Simulation summary

Calculations on the reaction O-H* + SiCl4 → O-SiCl3* + HCl on methylated a-SiO2 (SiOCH model) with 2.8 Si-CH3 and 1.4 OH per nm² (1.45 nm² cell) with ωB97M-V//r2SCAN+rVV10 (remark: r2SCAN+rVV10 missed its lab check on barriers; one patch of a glass that a learned potential made; the slab may have a lower form) yield an activation energy from the adsorbed state of 1.09 eV and a transition-state level, with the zero of energy at the separated reactants of 0.59 eV.